Computed values

[r²SCAN+rVV10] a 3-atom Au cluster on a free monolayer of MoS2, with one top S in 16 missing, unreacted with the surface (remark: this method missed its lab check; the flat form isn't level): energy of the heaped or upright form less the flat-lying form = -0.26 eV
[r²SCAN+rVV10] a 6-atom Ir cluster on TiN(111), with a full layer of O in the places of the next N, and H on one O in three, unreacted with the surface (remark: this method missed its lab check; a larger cell may hold a lower, longer shape; rests on an intact structure that is metastable against reacting with the surface; an idealized termination; the flat form isn't level): energy of the heaped or upright form less the flat-lying form = -2.75 eV
[DFT (PBEsol)] W_2/SiO2(101) (α-cristobalite, 4.9 NH2 nm⁻²), unreacted on the surface (remark: the same calculation in r2SCAN+rVV10 missed its lab check; rests on an intact structure that is metastable against reacting with the surface; the surface is metastable, as it has a lower form; the flat form isn't level): energy of the heaped or upright form less the flat-lying form = 0.06 eV